Simulation summary

When vacancy-mediated migration of indium in Ta2N in P-31m (on Ta's site, paired with a vacancy of Ta) is calculated with optB86b-vdW on r2SCAN geometries (remark: the same calculation in r2SCAN missed its lab check), the Q at fixed vacancy concentration is 3.41 eV.

When Ca migration by the vacancy mechanism in RuTi in Pm-3m (starting from Ca on Ru's site and a vacancy of Ru, whose lowest pair has Ca moved to Ti's site) is calculated with RPBE on r2SCAN geometries (remark: the same calculation in r2SCAN missed its lab check; a structure wasn't relaxed in its final electronic state; may not be converged with the cell's size; an upper bound), the Q at fixed vacancy concentration is 3.59 eV.

When the indium–vacancy pair moving on the nitrogen sublattice in TiAlN2 in I41/amd (an ordered alloy) is calculated with optB86b-vdW on r2SCAN geometries (remark: the same calculation in r2SCAN missed its lab check; an upper bound), the Q at fixed vacancy concentration is 1.95 eV.

When vacancy-mediated migration of iron in NbSi2 in P6222 (on Nb's site, paired with a vacancy of Nb) is calculated with r2SCAN meta-GGA (remark: this method missed its lab check; an upper bound), the Q at fixed vacancy concentration is 4.54 eV.

We ran optB86b-vdW on r2SCAN geometries on K migration by the vacancy mechanism in MoSi2 in I4/mmm (on Si's site, paired with a vacancy of Si) (remark: the same calculation in r2SCAN missed its lab check; may not be converged with the cell's size) and found that its Q at fixed vacancy concentration is 0.27 eV.

We ran RPBE on r2SCAN geometries on vacancy-mediated migration of antimony in IrAl in Pm-3m (on Ir's site, paired with a vacancy of Ir) (remark: the same calculation in r2SCAN missed its lab check; may not be converged with the cell's size; an upper bound) and found that its Q at fixed vacancy concentration is 3.44 eV.

When vacancy-mediated migration of scandium in RuAl in Pm-3m (on Al's site, paired with a vacancy of Al) is calculated with RPBE on r2SCAN geometries (remark: the same calculation in r2SCAN missed its lab check; a structure wasn't relaxed in its final electronic state; an upper bound; the vacancy wasn't relaxed in its final electronic state), the Q at fixed vacancy concentration is 2.89 eV.

When vacancy-mediated migration of cadmium in TaN in P-62m (on Ta's site, paired with a vacancy of Ta) is calculated with r2SCAN meta-GGA (remark: this method missed its lab check; may not be converged with the cell's size), the Q at fixed vacancy concentration is 4.41 eV.

When vacancy-mediated migration of yttrium in ScAl in Pm-3m (starting from Y on Al's site and a vacancy of Al, whose lowest pair has Y moved to Sc's site) is calculated with r2SCAN meta-GGA (remark: this method missed its lab check; the whole cell distorts, so it may depend on the cell's size; an upper bound), the Q at fixed vacancy concentration is 2.53 eV.

We ran r2SCAN meta-GGA on vacancy-mediated migration of cadmium in WC in P-6m2 (on W's site, paired with a vacancy of W) (remark: this method missed its lab check) and found that its Q at fixed vacancy concentration is 3.30 eV.

We ran r2SCAN meta-GGA on Na migration by the vacancy mechanism in Ni2Al3 in P-3m1 (on Al's site, paired with a vacancy of Al) (remark: this method missed its lab check; an upper bound) and found that its Q at fixed vacancy concentration is 0.77 eV.

We ran r2SCAN meta-GGA on vacancy-mediated migration of silicon in NbB2 in P6/mmm (on Nb's site, paired with a vacancy of Nb) (remark: this method missed its lab check; the ideal crystal is unstable in this method; a structure wasn't relaxed in its final electronic state; an upper bound) and found that its Q at fixed vacancy concentration is 3.40 eV.

When vacancy-mediated migration of titanium in RhAl in Pm-3m (on Rh's site, paired with a vacancy of Rh) is calculated with RPBE on r2SCAN geometries (remark: the same calculation in r2SCAN missed its lab check; an upper bound), the Q at fixed vacancy concentration is 3.13 eV.

We ran PBEsol on r2SCAN geometries on vacancy-mediated migration of scandium in VN in P-6m2 (on V's site, paired with a vacancy of V) (remark: the same calculation in r2SCAN missed its lab check; a structure wasn't relaxed in its final electronic state) and found that its Q at fixed vacancy concentration is 2.05 eV.

We ran optB86b-vdW on r2SCAN geometries on vacancy-mediated migration of gallium in RuSi in Pm-3m (on Si's site, paired with a vacancy of Si) (remark: the same calculation in r2SCAN missed its lab check; may not be converged with the cell's size) and found that its Q at fixed vacancy concentration is 1.78 eV.

We ran PBEsol on r2SCAN geometries on vacancy-mediated migration of cobalt in ZrC in Fm-3m (on C's site, paired with a vacancy of C) (remark: the same calculation in r2SCAN missed its lab check) and found that its Q at fixed vacancy concentration is 1.53 eV.

When vacancy-mediated migration of chromium in IrSi in Pnma (on Ir's site, paired with a vacancy of Ir, axes b < a < c) is calculated with r2SCAN meta-GGA (remark: this method missed its lab check), the Q at fixed vacancy concentration is 3.00 eV.

We ran RPBE on r2SCAN geometries on vacancy-mediated migration of gold in Nb4N3 in I4/mmm (on Nb's site, paired with a vacancy of Nb) (remark: the same calculation in r2SCAN missed its lab check) and found that its Q at fixed vacancy concentration is 2.95 eV.

When In migration by the vacancy mechanism in MoP in P-6m2 (on P's site, paired with a vacancy of P) is calculated with optB86b-vdW on r2SCAN geometries (remark: the same calculation in r2SCAN missed its lab check), the Q at fixed vacancy concentration is 1.85 eV.

We ran RPBE on r2SCAN geometries on vacancy-mediated migration of rhodium in Ta2C in P-3m1 (on Ta's site, paired with a vacancy of Ta) (remark: the same calculation in r2SCAN missed its lab check) and found that its Q at fixed vacancy concentration is 2.54 eV.

We ran optB86b-vdW on r2SCAN geometries on vacancy-mediated migration of molybdenum in OsAl in Pm-3m (on Al's site, paired with a vacancy of Al) (remark: the same calculation in r2SCAN missed its lab check) and found that its Q at fixed vacancy concentration is 4.65 eV.

We ran optB86b-vdW on r2SCAN geometries on Zr migration by the vacancy mechanism in HfN in Fm-3m (on Hf's site, paired with a vacancy of Hf) (remark: the same calculation in r2SCAN missed its lab check) and found that its Q at fixed vacancy concentration is 4.78 eV.